Relaxed structures from a DFT study of Zr on Ag's site at the 1/2⟨110⟩ edge dislocation in Ag (Fm-3m)

They can include metastable forms and reference structures, such as a clean host or a free molecule. Learned potentials proposed many of the starting structures, and made any amorphous part.

The defect in the dipole's cell (Ag743Zr), relaxed in PBEsol with the first 506 atoms held:
744
Lattice="44.7243 0 0 0.0742 28.0606 2.4825 0 0 9.93" pbc="T T T"
Ag 2.851 1.278 0.74
Ag 17.828 1.309 0.727
Ag 5.831 1.37 0.713
Ag 8.823 1.406 0.7
Ag 11.834 1.407 0.698
Ag 14.84 1.382 0.706
Ag 21.371 8.113 0.733
Ag 38.652 0.923 0.821
Ag 41.619 1.02 0.801
Ag 44.594 1.149 0.772
Ag 2.205 8.219 0.763
Ag 18.615 8.267 0.823
Ag 4.942 8.344 0.886
Ag 15.89 8.344 0.969
Ag 7.666 8.354 1.034
Ag 10.408 8.318 1.119
Ag 13.159 8.323 1.093
Ag 7.291 3.689 1.427
Ag 10.323 3.689 1.405
Ag 13.361 3.683 1.412
Ag 16.388 3.652 1.448
Ag 1.283 3.509 1.516
Ag 19.396 3.549 1.497
Ag 4.277 3.631 1.471
Ag 28.517 10.221 1.529
Ag 31.339 10.193 1.513
Ag 34.165 10.188 1.512
Ag 36.99 10.206 1.524
Ag 39.812 10.262 1.542
Ag 37.128 3.201 1.586
Ag 40.073 3.27 1.574
Ag 43.03 3.377 1.551
Ag 25.702 10.288 1.553
Ag 22.903 10.407 1.585
Ag 42.62 10.367 1.566
Ag 0.684 10.513 1.605
Ag 20.121 10.562 1.635
Ag 39.712 17.345 1.584
Ag 3.462 10.659 1.667
Ag 6.243 10.733 1.748
Ag 17.342 10.686 1.708
Ag 42.49 17.479 1.653
Ag 0.55 17.631 1.697
Ag 3.353 17.748 1.724
Ag 6.171 17.817 1.743
Ag 14.646 17.824 1.748
Ag 17.464 17.769 1.726
Ag 9.02 10.729 1.817
Ag 11.79 10.718 1.832
Ag 14.562 10.723 1.789
Ag 8.997 17.844 1.758
Ag 11.822 17.844 1.761
Ag 8.808 5.973 2.09
Ag 11.844 5.965 2.076
Ag 14.892 5.957 2.115
Ag 17.975 5.896 2.209
Ag 5.738 5.956 2.161
Ag 41.464 5.625 2.344
Ag 23.972 5.651 2.331
Ag 44.409 5.737 2.311
Ag 21.005 5.773 2.288
Ag 2.676 5.865 2.253
Ag 29.819 5.511 2.363
Ag 32.726 5.492 2.366
Ag 35.631 5.503 2.367
Ag 38.542 5.545 2.361
Ag 26.904 5.562 2.354
Ag 35.565 12.558 2.35
Ag 38.371 12.588 2.378
Ag 41.173 12.672 2.41
Ag 43.964 12.809 2.443
Ag 7.437 27.154 2.445
Ag 10.408 27.176 2.444
Ag 13.383 27.163 2.445
Ag 2.026 12.96 2.481
Ag 18.78 12.996 2.5
Ag 4.818 13.067 2.527
Ag 40.976 19.775 2.482
Ag 40.269 26.726 2.541
Ag 43.249 26.849 2.509
Ag 1.503 26.981 2.479
Ag 4.472 27.089 2.455
Ag 16.354 27.112 2.452
Ag 7.614 13.105 2.576
Ag 10.404 13.104 2.605
Ag 13.193 13.098 2.594
Ag 15.985 13.076 2.55
Ag 43.745 19.926 2.555
Ag 1.839 20.052 2.575
Ag 4.688 20.14 2.578
Ag 7.549 20.188 2.581
Ag 10.413 20.203 2.584
Ag 13.275 20.193 2.583
Ag 16.134 20.155 2.579
Ag 1.36 1.215 3.238
Ag 4.34 1.331 3.207
Ag 7.325 1.394 3.187
Ag 10.328 1.41 3.181
Ag 13.339 1.399 3.183
Ag 16.335 1.353 3.197
Ag 31.307 7.837 3.17
Ag 34.17 7.833 3.171
Ag 25.595 7.933 3.179
Ag 28.447 7.867 3.174
Ag 37.033 7.854 3.174
Ag 39.893 7.911 3.177
Ag 22.768 8.042 3.195
Ag 42.737 8.008 3.181
Ag 0.821 8.142 3.21
Ag 39.749 14.986 3.238
Ag 40.134 0.966 3.295
Ag 43.105 1.082 3.269
Ag 19.987 8.192 3.252
Ag 3.578 8.291 3.299
Ag 42.539 15.107 3.282
Ag 0.601 15.26 3.319
Ag 17.251 8.322 3.375
Ag 6.304 8.363 3.445
Ag 3.395 15.386 3.351
Ag 17.415 15.407 3.36
Ag 6.198 15.457 3.383
Ag 9.004 15.478 3.409
Ag 11.808 15.476 3.415
Ag 14.612 15.46 3.395
Ag 0.195 22.325 3.434
Ag 3.134 22.431 3.405
Ag 6.052 22.502 3.391
Ag 8.961 22.537 3.387
Ag 11.866 22.54 3.388
Ag 14.774 22.515 3.392
Ag 14.527 8.338 3.522
Ag 41.941 22.197 3.485
Ag 9.034 8.334 3.572
Ag 11.785 8.315 3.603
Ag 5.781 3.67 3.93
Ag 8.806 3.692 3.894
Ag 11.843 3.686 3.887
Ag 14.876 3.675 3.91
Ag 41.549 3.32 4.047
Ag 44.516 3.442 4.017
Ag 20.892 3.481 4.002
Ag 2.778 3.575 3.977
Ag 17.894 3.609 3.955
Ag 27.108 10.249 4.022
Ag 29.928 10.204 4.002
Ag 32.752 10.188 3.993
Ag 35.578 10.193 3.999
Ag 38.402 10.228 4.015
Ag 24.3 10.341 4.05
Ag 41.218 10.309 4.035
Ag 35.658 3.181 4.069
Ag 38.599 3.23 4.064
Ag 44.016 10.436 4.065
Ag 21.511 10.482 4.09
Ag 2.073 10.59 4.115
Ag 41.101 17.405 4.104
Ag 18.733 10.634 4.151
Ag 4.852 10.708 4.189
Ag 15.952 10.715 4.233
Ag 43.88 17.557 4.16
Ag 1.949 17.695 4.195
Ag 4.76 17.789 4.216
Ag 7.584 17.835 4.234
Ag 10.41 17.846 4.244
Ag 13.234 17.837 4.239
Ag 16.056 17.802 4.22
Ag 43.327 24.556 4.23
Ag 1.575 24.684 4.197
Ag 4.529 24.784 4.176
Ag 7.472 24.844 4.168
Ag 16.298 24.805 4.175
Ag 10.412 24.866 4.168
Ag 13.353 24.854 4.169
Ag 7.633 10.738 4.27
Ag 10.406 10.721 4.314
Ag 13.175 10.72 4.3
Ag 40.337 24.427 4.273
Ag 16.433 5.937 4.64
Ag 7.278 5.972 4.6
Ag 10.327 5.968 4.559
Ag 13.363 5.963 4.571
Ag 19.499 5.839 4.736
Ag 4.199 5.92 4.693
Ag 28.363 5.532 4.842
Ag 31.273 5.498 4.847
Ag 34.178 5.494 4.849
Ag 37.086 5.52 4.848
Ag 25.441 5.602 4.827
Ag 40.001 5.581 4.837
Ag 22.495 5.708 4.795
Ag 42.932 5.678 4.812
Ag 1.173 5.801 4.769
Ag 36.968 12.568 4.845
Ag 39.773 12.623 4.877
Ag 42.57 12.736 4.909
Ag 0.633 12.886 4.944
Ag 39.609 19.711 4.902
Ag 2.988 27.04 4.948
Ag 5.954 27.127 4.931
Ag 14.869 27.143 4.93
Ag 17.839 27.069 4.942
Ag 8.922 27.17 4.926
Ag 11.896 27.174 4.927
Ag 20.174 12.93 4.96
Ag 3.421 13.022 4.986
Ag 17.383 13.045 5.007
Ag 6.216 13.094 5.035
Ag 42.354 19.851 5.01
Ag 38.779 26.68 5.037
Ag 41.759 26.784 5.008
Ag 44.739 26.916 4.976
Ag 9.01 13.107 5.078
Ag 11.798 13.101 5.087
Ag 14.588 13.092 5.058
Ag 0.425 19.994 5.052
Ag 3.261 20.101 5.06
Ag 6.118 20.168 5.062
Ag 8.981 20.199 5.065
Ag 11.844 20.201 5.067
Ag 14.705 20.178 5.064
Ag 44.594 1.149 5.736
Ag 2.851 1.278 5.705
Ag 17.828 1.309 5.692
Ag 5.831 1.37 5.678
Ag 8.823 1.406 5.665
Ag 11.834 1.407 5.663
Ag 14.84 1.382 5.671
Ag 29.877 7.848 5.654
Ag 32.739 7.832 5.652
Ag 35.602 7.84 5.655
Ag 27.019 7.895 5.659
Ag 38.464 7.878 5.658
Ag 24.177 7.982 5.667
Ag 41.318 7.954 5.66
Ag 21.371 8.113 5.698
Ag 44.147 8.07 5.673
Ag 2.206 8.219 5.728
Ag 38.352 14.95 5.695
Ag 41.145 15.039 5.744
Ag 38.651 0.923 5.786
Ag 41.619 1.02 5.766
Ag 18.615 8.267 5.788
Ag 43.932 15.184 5.784
Ag 1.997 15.329 5.818
Ag 4.796 15.429 5.849
Ag 18.814 15.36 5.824
Ag 4.942 8.344 5.851
Ag 15.89 8.344 5.934
Ag 16.013 15.44 5.86
Ag 7.601 15.472 5.88
Ag 10.407 15.479 5.898
Ag 13.21 15.471 5.89
Ag 43.437 22.262 5.939
Ag 1.668 22.382 5.9
Ag 4.594 22.471 5.879
Ag 7.507 22.523 5.871
Ag 10.414 22.542 5.87
Ag 13.32 22.531 5.872
Ag 16.231 22.489 5.879
Ag 7.666 8.354 5.999
Ag 40.428 22.137 6.005
Ag 10.408 8.318 6.084
Ag 13.159 8.323 6.058
Ag 4.277 3.631 6.436
Ag 7.291 3.689 6.392
Ag 10.324 3.689 6.37
Ag 13.361 3.683 6.378
Ag 16.388 3.652 6.413
Ag 40.073 3.27 6.54
Ag 43.03 3.377 6.516
Ag 1.283 3.509 6.481
Ag 19.396 3.549 6.462
Ag 28.517 10.221 6.494
Ag 31.34 10.193 6.478
Ag 34.165 10.188 6.477
Ag 36.99 10.206 6.489
Ag 25.702 10.289 6.518
Ag 39.812 10.262 6.507
Ag 42.62 10.367 6.531
Ag 39.712 17.345 6.549
Ag 37.128 3.201 6.55
Ag 22.903 10.407 6.55
Ag 0.684 10.512 6.57
Ag 20.121 10.562 6.6
Ag 3.462 10.659 6.632
Ag 42.49 17.479 6.618
Ag 8.942 24.859 6.65
Ag 6.243 10.733 6.713
Ag 17.343 10.687 6.673
Ag 0.55 17.631 6.662
Ag 3.353 17.748 6.689
Ag 6.171 17.817 6.708
Ag 8.997 17.844 6.723
Ag 11.822 17.844 6.725
Ag 14.646 17.824 6.713
Ag 17.464 17.769 6.691
Ag 41.834 24.489 6.733
Ag 0.092 24.622 6.695
Ag 3.054 24.738 6.667
Ag 6.001 24.819 6.653
Ag 14.825 24.834 6.654
Ag 11.883 24.864 6.651
Ag 9.02 10.73 6.781
Ag 11.79 10.718 6.797
Ag 14.563 10.723 6.754
Ag 11.843 5.965 7.041
Ag 5.738 5.956 7.126
Ag 8.807 5.973 7.055
Ag 14.893 5.957 7.08
Ag 2.676 5.865 7.218
Ag 17.974 5.896 7.174
Ag 29.819 5.511 7.328
Ag 32.726 5.492 7.331
Ag 35.631 5.503 7.332
Ag 38.542 5.546 7.326
Ag 26.904 5.562 7.319
Ag 41.464 5.625 7.309
Ag 23.972 5.651 7.296
Ag 44.409 5.737 7.276
Ag 21.005 5.773 7.252
Ag 35.565 12.558 7.314
Ag 38.371 12.589 7.343
Ag 41.173 12.673 7.375
Ag 43.964 12.809 7.408
Ag 2.026 12.96 7.446
Ag 40.976 19.775 7.447
Ag 1.503 26.981 7.444
Ag 4.472 27.089 7.42
Ag 16.354 27.112 7.416
Ag 7.437 27.154 7.41
Ag 10.408 27.176 7.409
Ag 13.383 27.163 7.411
Ag 18.78 12.996 7.465
Ag 4.818 13.067 7.492
Ag 7.614 13.105 7.541
Ag 15.985 13.076 7.515
Ag 43.745 19.926 7.52
Ag 1.839 20.052 7.54
Ag 4.688 20.14 7.543
Ag 7.549 20.188 7.546
Ag 10.413 20.203 7.549
Ag 13.275 20.193 7.548
Ag 16.134 20.155 7.544
Ag 40.269 26.726 7.506
Ag 43.249 26.849 7.474
Ag 10.404 13.104 7.57
Ag 13.192 13.098 7.559
Ag 10.327 1.41 8.146
Ag 13.339 1.398 8.148
Ag 31.307 7.837 8.135
Ag 34.17 7.833 8.136
Ag 25.595 7.933 8.144
Ag 28.447 7.867 8.139
Ag 37.033 7.854 8.139
Ag 39.893 7.911 8.141
Ag 42.737 8.008 8.146
Ag 43.105 1.082 8.234
Ag 1.36 1.215 8.203
Ag 4.34 1.331 8.172
Ag 7.325 1.394 8.152
Ag 16.335 1.353 8.162
Ag 22.768 8.043 8.16
Ag 0.821 8.142 8.175
Ag 19.987 8.192 8.217
Ag 39.749 14.986 8.203
Ag 42.539 15.107 8.247
Ag 40.134 0.966 8.26
Ag 3.578 8.291 8.264
Ag 17.251 8.322 8.34
Ag 0.601 15.26 8.284
Ag 3.395 15.386 8.316
Ag 17.414 15.407 8.325
Ag 6.198 15.457 8.348
Ag 6.304 8.363 8.41
Ag 9.004 15.478 8.374
Ag 11.808 15.476 8.38
Ag 14.612 15.46 8.36
Ag 41.941 22.198 8.45
Ag 0.196 22.325 8.399
Ag 3.134 22.43 8.37
Ag 6.052 22.502 8.356
Ag 8.961 22.537 8.352
Ag 11.866 22.54 8.353
Ag 14.774 22.515 8.357
Ag 9.034 8.333 8.537
Ag 14.527 8.338 8.487
Ag 11.785 8.315 8.568
Ag 2.778 3.575 8.942
Ag 17.894 3.609 8.92
Ag 5.782 3.67 8.895
Ag 8.805 3.692 8.86
Ag 11.843 3.686 8.852
Ag 14.877 3.675 8.874
Ag 35.658 3.181 9.034
Ag 38.599 3.23 9.029
Ag 41.55 3.319 9.012
Ag 44.516 3.442 8.982
Ag 20.893 3.481 8.967
Ag 27.108 10.249 8.987
Ag 29.928 10.204 8.967
Ag 32.752 10.188 8.958
Ag 35.578 10.193 8.964
Ag 38.402 10.228 8.98
Ag 24.3 10.341 9.015
Ag 41.218 10.309 9
Ag 44.016 10.436 9.03
Ag 21.51 10.483 9.055
Ag 2.073 10.59 9.08
Ag 18.732 10.634 9.116
Ag 41.101 17.405 9.068
Ag 43.88 17.557 9.124
Ag 4.529 24.783 9.141
Ag 7.472 24.844 9.133
Ag 16.298 24.805 9.14
Ag 10.413 24.866 9.133
Ag 13.353 24.854 9.134
Ag 4.852 10.708 9.154
Ag 7.633 10.737 9.235
Ag 15.952 10.715 9.198
Ag 1.949 17.695 9.159
Ag 4.761 17.789 9.18
Ag 7.584 17.835 9.198
Ag 10.41 17.847 9.208
Ag 13.234 17.837 9.203
Ag 16.056 17.802 9.184
Ag 40.337 24.427 9.238
Ag 43.327 24.556 9.195
Ag 1.575 24.684 9.162
Ag 10.405 10.721 9.279
Ag 13.175 10.721 9.265
Ag 10.328 5.968 9.524
Ag 13.363 5.963 9.535
Ag 16.434 5.937 9.606
Ag 7.278 5.973 9.566
Ag 1.173 5.801 9.734
Ag 19.5 5.839 9.701
Ag 4.199 5.92 9.658
Ag 28.363 5.532 9.807
Ag 31.273 5.498 9.812
Ag 34.178 5.494 9.814
Ag 37.086 5.52 9.813
Ag 25.441 5.602 9.792
Ag 40.001 5.581 9.802
Ag 22.495 5.708 9.76
Ag 42.932 5.678 9.777
Ag 36.968 12.568 9.81
Ag 39.773 12.623 9.842
Ag 42.57 12.736 9.874
Ag 0.633 12.886 9.909
Ag 20.174 12.93 9.925
Ag 39.609 19.711 9.866
Ag 44.739 26.916 9.94
Ag 2.988 27.04 9.912
Ag 5.954 27.127 9.895
Ag 14.869 27.143 9.894
Ag 17.839 27.069 9.906
Ag 8.921 27.17 9.89
Ag 11.896 27.174 9.892
Ag 3.421 13.022 9.951
Ag 17.383 13.045 9.972
Ag 6.216 13.094 10
Ag 9.01 13.106 10.043
Ag 14.588 13.092 10.023
Ag 42.354 19.851 9.974
Ag 0.425 19.994 10.016
Ag 3.261 20.101 10.024
Ag 6.118 20.168 10.026
Ag 8.981 20.199 10.029
Ag 11.844 20.201 10.031
Ag 14.705 20.178 10.028
Ag 38.779 26.68 10.001
Ag 41.759 26.784 9.972
Ag 11.798 13.101 10.052
Ag 29.877 7.848 10.619
Ag 32.739 7.832 10.617
Ag 35.602 7.84 10.62
Ag 27.019 7.895 10.624
Ag 38.464 7.878 10.623
Ag 24.177 7.982 10.632
Ag 41.318 7.954 10.625
Ag 44.147 8.07 10.638
Ag 38.352 14.95 10.66
Ag 41.145 15.039 10.708
Ag 43.932 15.184 10.748
Ag 1.997 15.329 10.782
Ag 4.796 15.429 10.813
Ag 16.014 15.439 10.824
Ag 18.814 15.36 10.788
Ag 7.601 15.472 10.844
Ag 4.595 22.471 10.843
Ag 7.507 22.523 10.835
Ag 10.414 22.542 10.834
Ag 13.32 22.531 10.836
Ag 16.231 22.489 10.843
Ag 10.406 15.479 10.862
Ag 13.21 15.471 10.854
Ag 43.437 22.262 10.903
Ag 1.668 22.382 10.864
Ag 40.428 22.137 10.969
Ag 3.054 24.739 11.631
Ag 6.002 24.819 11.617
Ag 14.825 24.834 11.618
Ag 8.943 24.859 11.614
Ag 11.883 24.864 11.615
Ag 41.834 24.489 11.697
Ag 0.092 24.622 11.659
Ag 26.769 0.946 0.813
Ag 29.738 0.881 0.823
Ag 32.721 0.87 0.828
Ag 35.687 0.871 0.827
Ag 23.785 1.066 0.795
Ag 20.811 1.188 0.761
Ag 22.381 3.418 1.54
Ag 28.305 3.219 1.577
Ag 31.246 3.175 1.583
Ag 34.191 3.174 1.588
Ag 25.355 3.296 1.565
Ag 25.829 17.361 1.589
Ag 23.055 17.519 1.655
Ag 20.268 17.665 1.699
Ag 32.77 19.717 2.148
Ag 30.014 19.709 2.2
Ag 35.52 19.691 2.203
Ag 32.762 12.556 2.337
Ag 38.246 19.675 2.345
Ag 27.154 12.607 2.388
Ag 29.958 12.566 2.354
Ag 24.356 12.706 2.421
Ag 27.292 19.645 2.385
Ag 21.567 12.852 2.458
Ag 24.572 19.812 2.491
Ag 25.272 26.777 2.538
Ag 22.299 26.891 2.501
Ag 19.325 27.016 2.47
Ag 21.803 19.962 2.552
Ag 18.983 20.079 2.574
Ag 31.293 26.647 2.575
Ag 34.292 26.628 2.57
Ag 37.287 26.649 2.563
Ag 28.276 26.674 2.555
Ag 19.318 1.254 3.226
Ag 28.583 14.942 3.195
Ag 31.374 14.931 3.154
Ag 34.162 14.929 3.151
Ag 36.955 14.931 3.187
Ag 25.786 15.006 3.246
Ag 28.253 0.912 3.296
Ag 31.224 0.866 3.306
Ag 34.201 0.861 3.311
Ag 37.17 0.891 3.308
Ag 25.282 0.996 3.286
Ag 22.303 1.12 3.261
Ag 22.998 15.145 3.287
Ag 20.212 15.299 3.325
Ag 20.621 22.359 3.432
Ag 17.69 22.454 3.403
Ag 23.582 22.235 3.471
Ag 26.617 22.104 3.581
Ag 38.898 22.092 3.569
Ag 29.756 22.077 3.668
Ag 32.796 22.068 3.667
Ag 35.825 22.06 3.652
Ag 32.771 17.316 3.918
Ag 35.543 17.298 3.946
Ag 23.871 3.352 4.036
Ag 27.221 17.304 4.048
Ag 30.002 17.305 3.954
Ag 38.322 17.309 4.024
Ag 26.831 3.25 4.057
Ag 29.776 3.19 4.066
Ag 32.718 3.17 4.067
Ag 24.445 17.437 4.107
Ag 21.666 17.596 4.161
Ag 18.869 17.723 4.195
Ag 22.215 24.596 4.226
Ag 19.248 24.717 4.191
Ag 34.303 24.345 4.345
Ag 28.221 24.356 4.291
Ag 31.275 24.355 4.347
Ag 37.33 24.352 4.316
Ag 25.201 24.46 4.267
Ag 31.401 19.713 4.641
Ag 34.152 19.708 4.643
Ag 31.36 12.559 4.825
Ag 34.163 12.555 4.823
Ag 28.665 19.687 4.756
Ag 36.886 19.671 4.752
Ag 25.754 12.648 4.887
Ag 28.556 12.581 4.851
Ag 22.96 12.776 4.923
Ag 25.937 19.731 4.922
Ag 23.192 19.889 5.014
Ag 29.77 26.639 5.043
Ag 26.781 26.702 5.024
Ag 23.793 26.821 5.001
Ag 20.811 26.956 4.969
Ag 20.396 20.026 5.051
Ag 17.56 20.122 5.059
Ag 32.788 26.629 5.055
Ag 35.792 26.632 5.052
Ag 32.769 14.931 5.629
Ag 35.558 14.926 5.647
Ag 20.812 1.188 5.725
Ag 29.979 14.932 5.655
Ag 27.185 14.96 5.709
Ag 26.769 0.944 5.777
Ag 29.737 0.879 5.786
Ag 32.711 0.858 5.789
Ag 35.686 0.87 5.792
Ag 23.795 1.054 5.756
Ag 24.392 15.072 5.75
Ag 21.606 15.226 5.789
Ag 22.103 22.3 5.934
Ag 19.154 22.411 5.897
Ag 25.083 22.166 6
Ag 28.188 22.084 6.084
Ag 37.357 22.066 6.098
Ag 31.29 22.067 6.152
Ag 34.3 22.064 6.153
Ag 31.391 17.311 6.408
Ag 34.16 17.307 6.407
Ag 28.304 3.216 6.544
Ag 31.246 3.173 6.549
Ag 25.354 3.294 6.53
Ag 22.384 3.414 6.503
Ag 28.615 17.31 6.475
Ag 36.932 17.295 6.465
Ag 34.188 3.17 6.551
Ag 25.832 17.371 6.559
Ag 23.056 17.518 6.621
Ag 20.27 17.665 6.662
Ag 23.714 24.525 6.729
Ag 20.73 24.66 6.69
Ag 17.771 24.765 6.664
Ag 29.739 24.348 6.8
Ag 32.783 24.347 6.833
Ag 35.819 24.343 6.817
Ag 26.717 24.406 6.757
Ag 38.837 24.379 6.778
Ag 32.781 19.716 7.111
Ag 30.037 19.691 7.158
Ag 35.523 19.689 7.17
Ag 29.958 12.564 7.319
Ag 32.764 12.552 7.301
Ag 27.307 19.693 7.316
Ag 38.248 19.675 7.309
Ag 27.153 12.605 7.354
Ag 24.355 12.706 7.387
Ag 21.567 12.854 7.422
Ag 19.324 27.016 7.436
Ag 24.576 19.808 7.46
Ag 21.804 19.962 7.521
Ag 18.983 20.079 7.539
Ag 31.272 26.627 7.532
Ag 34.289 26.624 7.537
Ag 37.289 26.649 7.528
Ag 28.275 26.673 7.509
Ag 25.291 26.756 7.496
Ag 22.304 26.886 7.466
Ag 31.381 14.919 8.115
Ag 34.165 14.928 8.117
Ag 22.303 1.12 8.222
Ag 19.319 1.254 8.191
Ag 28.582 14.939 8.158
Ag 36.955 14.931 8.152
Ag 25.784 15.009 8.21
Ag 28.253 0.912 8.265
Ag 31.225 0.865 8.272
Ag 34.199 0.859 8.272
Ag 37.17 0.892 8.273
Ag 25.283 0.996 8.251
Ag 22.997 15.147 8.253
Ag 20.211 15.299 8.289
Ag 20.625 22.359 8.393
Ag 17.69 22.454 8.368
Ag 26.639 22.125 8.495
Ag 38.898 22.092 8.533
Ag 23.592 22.233 8.453
Ag 29.721 22.058 8.584
Ag 32.789 22.066 8.649
Ag 35.825 22.06 8.613
Ag 30.016 17.273 8.909
Ag 32.776 17.316 8.884
Ag 35.546 17.298 8.913
Ag 29.777 3.191 9.03
Ag 32.718 3.168 9.031
Ag 26.83 3.251 9.022
Ag 23.872 3.351 9
Ag 27.22 17.314 8.996
Ag 38.323 17.309 8.989
Ag 24.447 17.448 9.076
Ag 21.665 17.595 9.127
Ag 18.87 17.724 9.16
Ag 25.216 24.459 9.23
Ag 22.223 24.593 9.188
Ag 19.25 24.716 9.158
Ag 31.251 24.337 9.303
Ag 34.299 24.343 9.309
Ag 28.23 24.378 9.271
Ag 37.329 24.351 9.282
Ag 31.405 19.717 9.605
Ag 34.153 19.708 9.611
Ag 28.689 19.628 9.694
Ag 36.888 19.672 9.715
Ag 28.556 12.581 9.817
Ag 31.36 12.558 9.791
Ag 34.165 12.553 9.788
Ag 25.754 12.649 9.852
Ag 22.96 12.776 9.887
Ag 25.972 19.765 9.886
Ag 20.812 26.954 9.93
Ag 23.204 19.888 9.978
Ag 20.399 20.025 10.015
Ag 17.561 20.122 10.025
Ag 29.775 26.646 10.009
Ag 32.779 26.62 10.015
Ag 35.792 26.632 10.014
Ag 26.781 26.708 9.991
Ag 23.797 26.819 9.963
Ag 29.981 14.93 10.619
Ag 32.77 14.929 10.593
Ag 35.557 14.927 10.614
Ag 27.185 14.964 10.669
Ag 24.39 15.071 10.712
Ag 21.605 15.225 10.755
Ag 22.094 22.297 10.898
Ag 19.152 22.411 10.861
Ag 25.11 22.184 10.967
Zr 28.172 22.051 11.05
Ag 31.254 22.075 11.115
Ag 34.308 22.063 11.115
Ag 37.358 22.066 11.061
Ag 28.615 17.296 11.439
Ag 31.389 17.312 11.376
Ag 34.156 17.309 11.373
Ag 36.931 17.296 11.43
Ag 17.771 24.766 11.628
Ag 26.703 24.43 11.748
Ag 38.837 24.379 11.742
Ag 23.705 24.532 11.693
Ag 20.731 24.659 11.653
Ag 32.787 24.349 11.794
Ag 35.819 24.343 11.78
Ag 29.751 24.371 11.786
